Task: estimate the r2SCAN + spin-orbit coupling result for free holes in CdSe [R3m] (remark: The undoped crystal's own electrons and holes change the coefficient by 10 μV/K or more up to 10¹⁸ per cm³ at 900 K, and the second set's often at heavier doping and lower temperature too. Those values hang on the gap, and on giving electrons and holes the same relaxation time. r2SCAN usually makes a gap too narrow. HSE06 gives these bands a gap of 1.44 eV).
Answer: (S²σ/τ)_max at T = 600 K subject to abs(S) ≥ 100 μV/K 16 ×10¹⁰ W/(m K² s)

Task: estimate the r2SCAN + spin-orbit coupling result for electrons in Zn2Ti3O8 [P4332].
Answer: max. power factor/τ (T = 900 K) 14 ×10¹⁰ W/(m K² s)

Q: What does HSE06 + spin-orbit coupling give for electron transport in MoAl3 [C2/m]?
A: The (S²σ/τ)_max at T = 600 K subject to abs(S) ≥ 100 μV/K is 9.2 ×10¹⁰ W/(m K² s).

Q: What does r2SCAN + spin-orbit coupling give for electron transport in rucklidgeite (PbBi2Te4) (remark: The undoped crystal's own electrons and holes change the coefficient by 10 μV/K or more up to 10¹⁸ per cm³ at 300 K, up to 10¹⁹ at 600 K and up to 10²⁰ at 900 K, and the second set's often at heavier doping and lower temperature too. Those values, of which some even have their sign reversed, hang on the gap, and on giving electrons and holes the same relaxation time. r2SCAN usually makes a gap too narrow. HSE06 gives these bands a gap of 0.11 eV)?
A: The max. power factor/τ (T = 600 K) is 33 ×10¹⁰ W/(m K² s) and the max. power factor/τ (T = 900 K) is 55 ×10¹⁰ W/(m K² s).